DFT results

tetragonal Ni3Hf4P8 (No. 115), Se substituting for P (site 3 of 4), 6.25% Se; hybrid DFT (HSE06); mean density of states in a window of roughly ±0.4 eV centred on EF 0.261 states/eV per atom
Heusler Co2FeGe (No. 225), Ni substituting for Fe, 12.5% Ni; DFT (PBEsol); mean density of states in a window of roughly ±0.4 eV centred on EF 0.959 states/eV per atom; spin polarisation of the electronic states near the Fermi level -56.03 %; net magnetic moment of the simulation cell (spin only) 38.9 μ_B; maximum site-projected spin moment 2.853 μ_B
monoclinic Zn2PdCaGe (No. 5), Al substituting for Zn (5-fold site), 1 in 10; BLYP; mean density of states in a window of roughly ±0.4 eV centred on EF 0.464 states/eV per atom
orthorhombic Al2Au2U (No. 67), Lu substituting for U, 1 in 6; DFT-LDA (remark: not the ground state); mean density of states in a window of roughly ±0.4 eV centred on EF 1.589 states/eV per atom; spin polarisation of the electronic states near the Fermi level 65.99 %; net magnetic moment of the simulation cell (spin only) 11.38 μ_B; maximum site-projected spin moment 2.142 μ_B
tetragonal Mn4VTi3 (No. 123); optB86b-vdW (remark: doubtful: the average over energy may be far from the value at the Fermi level itself, and can even change the other way); mean density of states in a window of roughly ±0.4 eV centred on EF 1.034 states/eV per atom
cubic CrMoBa2O6 (No. 225); r²SCAN+rVV10 (remark: doubtful); mean density of states in a window of roughly ±0.4 eV centred on EF 0.248 states/eV per atom; spin polarisation of the electronic states near the Fermi level -99.17 %; maximum site-projected spin moment 2.375 μ_B
tetragonal Y4CNO2 (No. 139), neutral N vacancy, 32-atom cell; DFT-LDA; mean density of states in a window of roughly ±0.4 eV centred on EF 0.250 states/eV per atom
cubic HfYBa2O6 (No. 225), neutral antisite Y on the Ba sublattice, 40-atom cell; vdW-DF2; mean density of states in a window of roughly ±0.4 eV centred on EF 0.726 states/eV per atom